First-principles data

Task: estimate the r²SCAN+rVV10 result for the band of the Si-O stretch of OH bonded to Si (mixed with the motion of the slab's own bonds; 2 modes per cell) on dried amorphous SiO₂ surface exposing strained silicon atoms and bearing 1.4 free OH groups per square nanometer (cell area 1.5 nm²) (remark: such values missed their lab check in r2SCAN+rVV10; one small patch, and a learned potential made the glass).
Answer: harmonic band position averaged over modes with intensities as weights 958 cm-1 and harmonic vibrational frequency upon H-to-D isotopic substitution 937 cm-1

Task: estimate the B2GP-PLYP-D3(BJ)//ωB97X-D3(BJ) result for the appearance of Cl⁺ from gaseous MnOCl₂ under electron impact (co-products: MnOCl + 2 e⁻) (remark: not checked against measurements; spin-contaminated).
Answer: thermochemical reaction threshold ΔE(0 K) 15.17 eV

Q: What does optB88-vdW//rev-vdW-DF2 give for the cyclic adsorbate cyclo[C(CH₂CH₃)CH₂CH₂CH₂CH₂CH₂] on a Ru(101̄5) slab (remark: the same calculation in rev-vdW-DF2 missed its lab check)?
A: The formation energy ΔE_f with respect to gaseous CH₄ and H₂ is 4.26 eV.

Task: estimate the B2GP-PLYP-D3(BJ)//ωB97X-D3(BJ) result for the unimolecular decomposition of AgCl(PH₃)(g) to Ag(PH₃)(g) and Cl(g) (remark: not checked against measurements).
Answer: energy required to break the bond at T = 0 K 4.29 eV

Q: What does HISS give for V_O–2F complex near the interface of a-Al₂O₃ on a-InGaZn₄O₇ (depth in a-Al₂O₃ = 5.2 Å, relative to interface 1) (remark: one site in one model; a nearby site is lower; a lower state of another sort isn't counted; includes a wider rearrangement of the stack; a lower structure may be missing; not checked against measurements)?
A: The binding energy of 2 F relative to free atoms (positive = bound), with the Fermi level at the valence band maximum of amorphous InGaZn₄O₇ is 2.95 eV, the total binding energy with respect to 2 isolated F atoms (positive = stable), Fermi level at the middle of the a-InGaZn₄O₇ band gap is 6.35 eV and the total binding energy with respect to 2 isolated F atoms (positive = stable), Fermi level at the a-InGaZn₄O₇ conduction band edge is 9.74 eV.

Q: What does ωB97M-V//ωB97X-D3(BJ) give for gaseous OsOCl (name: chlorooxoosmium)?
A: The spin multiplicity of the ground state is 2.

Task: estimate the r²SCAN+rVV10 result for the reaction F* + HfCl4 → Cl* + HfFCl3 on amorphous Si₃N₄ bearing 4.3 fluorine atoms and 4.3 NH groups per square nanometer (1.16 nm² supercell) (remark: one patch of a glass that a learned potential made; the slab has a lower form).
Answer: Hf–F separation at the saddle point for the bond that forms 2.20 Å, Cl–Si separation at the saddle point for the bond that forms 2.45 Å, d_TS(F–Si) of the bond cleaved in the reaction 1.75 Å and lower bound on the magnitude of the imaginary vibrational frequency at the transition state 54 cm-1

Task: estimate the HSE06 on r²SCAN+rVV10 geometries result for Pca2₁ ZrO₂ with Sc on 12.5% and Nb on 12.5% of the cation sites (fully relaxed, one Zr₂₄Sc₄Nb₄O₆₄ SQS, uniform switching through the tetragonal P4_2/nmc structure).
Answer: calculated E_g (at the transition state) 4.74 eV